DFT (r2SCAN) run on IrGe2 [C2/m, #12] finished: mean interband ε″ (800–2500 nm) = 15
DFT (r2SCAN) run on CuHf2Si2 [C2/m, #12] finished: mean interband ε″ (800–2500 nm) = 26
DFT (r2SCAN) run on PaNiCaS4 [P2_1/m, #11] finished: mean interband ε″ (800–2500 nm) = 8.1
DFT (r2SCAN) run on HfZrIn [I4mm] finished: mean interband ε″ (800–2500 nm) = 24
DFT (r2SCAN) run on Sn2Ni [Cmce, #64] finished: mean interband ε″ (800–2500 nm) = 35
r2SCAN+rVV10 run on PtTe [R-3m] finished: mean interband ε″ (800–2500 nm) = 19
DFT (r2SCAN) run on Ga3Mg5 [I4/mcm, #140] finished: mean interband ε″ (800–2500 nm) = 73
DFT (r2SCAN) run on Hf5Sc [P-62m, #189] finished: mean interband ε″ (800–2500 nm) = 33
DFT (r2SCAN) run on Pt6AgSn [P4/mmm] finished: mean interband ε″ (800–2500 nm) = 43
DFT (r2SCAN) run on CuSrS2 [P4/nmm, #129] finished: mean interband ε″ (800–2500 nm) = 1.5
DFT (r2SCAN) run on Mg2RhGe2 [P4/mbm] finished: mean interband ε″ (800–2500 nm) = 8.9
DFT (r2SCAN) run on ZnZr3S [Cmcm, #63] finished: mean interband ε″ (800–2500 nm) = 31
DFT (r2SCAN) run on GaAuV [P4/nmm, #129] finished: mean interband ε″ (800–2500 nm) = 24
DFT (r2SCAN) run on Ti2Pd5Cu [I4/mmm] finished: mean interband ε″ (800–2500 nm) = 29
r2SCAN+rVV10 run on Ba3Ge2Te6 [I4/mmm, #139] finished: mean interband ε″ (800–2500 nm) = 3.9
DFT (r2SCAN) run on GaCuV4C2 [P-6m2, #187] finished: mean interband ε″ (800–2500 nm) = 45